{"compound": "SrN (strontium mononitride)", "space_group": "C2/m, monoclinic", "system": "(1 1 0)-oriented surface, d_slab = 9.0 Å", "method": "PBEsol", "work function φ [eV]": 2.15}
{"compound": "HfS5TeZr2", "space_group": "P1, triclinic", "method": "r²SCAN+rVV10", "remark": "doubtful: it includes the strain energy of another functional's geometry", "mixing enthalpy with respect to R3 Hf3S5Te and R3 Zr3S5Te [meV/atom]": 0.367}
{"compound": "La2NiRuO6", "space_group": "P21/c", "system": "(010) surface, 5.6 Å film", "method": "r2SCAN", "γ_surf [J/m2]": 1.31}
{"compound": "IrNi (10-10)", "space_group": "R-3m, rhombohedral", "system": "d_slab = 4.6 Å", "method": "r2SCAN", "γ_surf [J/m2]": 2.76}